Q: What does r²SCAN ΔSCF give for an O atom (neighbours Ga at 1.84 Å (which has 4 O), Ga at 1.91 Å (5 O), Zn at 2.09 Å (4 O), In at 2.65 Å (6 O); 2.54 Å from the defect) at interstitial H (charge -1; as H on metal; nearest metals Zn at 1.8 Å, Zn at 2.0 Å, Ga at 2.0 Å, Ga at 2.8 Å and Zn at 3.1 Å) in amorphous InGaZnO₄ generated with a cooling rate of 3 K/ps (remark: not checked against measurements; a learned potential made the glass; usually not the lowest form at this charge; without the cell's charged background, about 0.2 eV higher per unit of positive charge)?
A: The O 1s XPS binding energy shift vs. the mean over O atoms in the defect-free film is -0.51 eV.

Task: estimate the PBEsol ΔSCF on r²SCAN+rVV10 geometries result for an O atom (in C6H18N3O3Sn; bonded to 2 O) of the adsorbed product of the step O-Sn(NMe2)3* + O3 → O-Sn(NMe2)2(NMeCH2-OOOH)* (earlier: Sn(NMe2)4 binds at O-H and loses NMe2 as HNMe2) on low-cristobalite SiO₂ (101) facet terminated by single silanols at 4.9/nm² (surface concentration Γ = 0.61 nm⁻²) (remark: not checked against measurements; the product may have lower forms; less sure, as electrons probably drifted into a level that the hole pulls down).
Answer: core-level O 1s binding-energy shift (relative to O bonded to 2 O in gaseous O3) -6.28 eV